Calculated properties

| formula | symmetry | method | result |
|---|---|---|---|
| Sr₄Au | Pm3̄m, no. 221 | r2SCAN | density of states at the Fermi level with spin-orbit coupling 0.74 per eV per atom |
| MnAs₂Te₄ | C2/m, no. 12 | r2SCAN+rVV10 | VB1–VB2 splitting in the spin channel of the VBM 0.05 eV |
| Sr₂Cu(AsO₄)₂ | C2/m, no. 12 | HSE06 | calculated E_g 4.22 eV |
| ZrF₄·3H₂O | P2₁/c, no. 14 | r2SCAN+rVV10 | average electron effective mass 8.80 m_e |